Simulation summary

scheelite-type sodium periodate, at 300 kelvin by DFT-r2SCAN → third-order force as a percentage of the second-order force for classical thermal displacements 17, 100 × τ_4ph⁻¹/τ_total⁻¹ for heat-carrying modes 12, wave-like tunneling share of κ_L in percent 21
La7Mo7O30 (R-3, #148), at 600 kelvin by r²SCAN+U → third-order force as a percentage of the second-order force for classical thermal displacements 21, 100 × τ_4ph⁻¹/τ_total⁻¹ for heat-carrying modes 11, wave-like tunneling share of κ_L in percent 49
PbBiO2Cl (Cmcm, #63), at 300 kelvin by DFT-r2SCAN → third-order force as a percentage of the second-order force for classical thermal displacements 16, 100 × τ_4ph⁻¹/τ_total⁻¹ for heat-carrying modes 11, wave-like tunneling share of κ_L in percent 7
Ca4NiO6 (R-3c, #167), at 600 kelvin by r²SCAN+U → third-order force as a percentage of the second-order force for classical thermal displacements 21, 100 × τ_4ph⁻¹/τ_total⁻¹ for heat-carrying modes 11, wave-like tunneling share of κ_L in percent 26
double perovskite NaLa2IrO6, at 600 kelvin by DFT-r2SCAN → third-order force as a percentage of the second-order force for classical thermal displacements 24, 100 × τ_4ph⁻¹/τ_total⁻¹ for heat-carrying modes 9, wave-like tunneling share of κ_L in percent 25
InGa2F9 (P321), at 600 K by DFT-r2SCAN → third-order force as a percentage of the second-order force for classical thermal displacements 27, 100 × τ_4ph⁻¹/τ_total⁻¹ for heat-carrying modes 21, wave-like tunneling share of κ_L in percent 30
Cs2Ba2US6 (C2/m), at 600 K by r²SCAN+rVV10 → third-order force as a percentage of the second-order force for classical thermal displacements 28, 100 × τ_4ph⁻¹/τ_total⁻¹ for heat-carrying modes 18, wave-like tunneling share of κ_L in percent 20
FeAl2TeO8 (Cmmm, #65), at 300 kelvin by r²SCAN+U → third-order force as a percentage of the second-order force for classical thermal displacements 11, 100 × τ_4ph⁻¹/τ_total⁻¹ for heat-carrying modes 3, wave-like tunneling share of κ_L in percent 1
KCeSiS4 (P21), at 600 K by r²SCAN+rVV10 → third-order force as a percentage of the second-order force for classical thermal displacements 26, 100 × τ_4ph⁻¹/τ_total⁻¹ for heat-carrying modes 16, wave-like tunneling share of κ_L in percent 35
strontium tellurate (Pbcn, #60), at 600 kelvin by DFT-r2SCAN → third-order force as a percentage of the second-order force for classical thermal displacements 18, 100 × τ_4ph⁻¹/τ_total⁻¹ for heat-carrying modes 12, wave-like tunneling share of κ_L in percent 19
Ba6PdS5 (C2/m, #12), at 600 kelvin by r²SCAN+rVV10 → third-order force as a percentage of the second-order force for classical thermal displacements 29, 100 × τ_4ph⁻¹/τ_total⁻¹ for heat-carrying modes 12
FeInF6 (P-31c, #163), at 600 kelvin by r²SCAN+U → third-order force as a percentage of the second-order force for classical thermal displacements 29, 100 × τ_4ph⁻¹/τ_total⁻¹ for heat-carrying modes 22, wave-like tunneling share of κ_L in percent 25
Cr2SnTeO8 (Cmmm, #65), at 300 kelvin by r²SCAN+U → third-order force as a percentage of the second-order force for classical thermal displacements 13, 100 × τ_4ph⁻¹/τ_total⁻¹ for heat-carrying modes 4, wave-like tunneling share of κ_L in percent 1
GdPS (Pnma, #62), at 300 kelvin by DFT-r2SCAN → third-order force as a percentage of the second-order force for classical thermal displacements 17, 100 × τ_4ph⁻¹/τ_total⁻¹ for heat-carrying modes 4, wave-like tunneling share of κ_L in percent 3
Y6WO12 (R-3, #148), at 600 kelvin by DFT-r2SCAN → third-order force as a percentage of the second-order force for classical thermal displacements 22, 100 × τ_4ph⁻¹/τ_total⁻¹ for heat-carrying modes 15, wave-like tunneling share of κ_L in percent 30
Sc2Te3 (C2/m), at 600 K by r²SCAN+rVV10 → third-order force as a percentage of the second-order force for classical thermal displacements 27, 100 × τ_4ph⁻¹/τ_total⁻¹ for heat-carrying modes 10, wave-like tunneling share of κ_L in percent 10
3R-ZrCl2 (R3m), at 300 K by r²SCAN+rVV10 → third-order force as a percentage of the second-order force for classical thermal displacements 16, 100 × τ_4ph⁻¹/τ_total⁻¹ for heat-carrying modes 4, wave-like tunneling share of κ_L in percent 0.00
iridarsenite (iridium diarsenide), at 600 kelvin by DFT-r2SCAN → third-order force as a percentage of the second-order force for classical thermal displacements 16, 100 × τ_4ph⁻¹/τ_total⁻¹ for heat-carrying modes 4, wave-like tunneling share of κ_L in percent 1
Li2WO4-IV (C2/c), at 300 K by DFT-r2SCAN → third-order force as a percentage of the second-order force for classical thermal displacements 16, 100 × τ_4ph⁻¹/τ_total⁻¹ for heat-carrying modes 9, wave-like tunneling share of κ_L in percent 13
ZnF3 (R-3c, #167), at 300 kelvin by DFT-r2SCAN → third-order force as a percentage of the second-order force for classical thermal displacements 26, 100 × τ_4ph⁻¹/τ_total⁻¹ for heat-carrying modes 7, wave-like tunneling share of κ_L in percent 8
triclinic CuWO4 (P-1), at 300 K by DFT-r2SCAN → third-order force as a percentage of the second-order force for classical thermal displacements 14, 100 × τ_4ph⁻¹/τ_total⁻¹ for heat-carrying modes 12, wave-like tunneling share of κ_L in percent 4
BiCrWO6 (P4_2nm, #102), at 300 kelvin by r²SCAN+U → third-order force as a percentage of the second-order force for classical thermal displacements 14, 100 × τ_4ph⁻¹/τ_total⁻¹ for heat-carrying modes 11, wave-like tunneling share of κ_L in percent 17
Ba3MgUS6 (R-3c, #167), at 300 kelvin by r²SCAN+rVV10 → third-order force as a percentage of the second-order force for classical thermal displacements 17, 100 × τ_4ph⁻¹/τ_total⁻¹ for heat-carrying modes 4, wave-like tunneling share of κ_L in percent 11
Cu2MgO4 (R3m, #160), at 600 kelvin by DFT-r2SCAN → third-order force as a percentage of the second-order force for classical thermal displacements 25, 100 × τ_4ph⁻¹/τ_total⁻¹ for heat-carrying modes 12, wave-like tunneling share of κ_L in percent 11